H2O adsorbed on Ir(111)-(2×2)-O with 0.25 ML O in fcc hollows, molecular adsorbate, areal density 0.98 nm⁻² by RPBE => closest bonding distance of adsorbate O to surface Ir 2.37 Å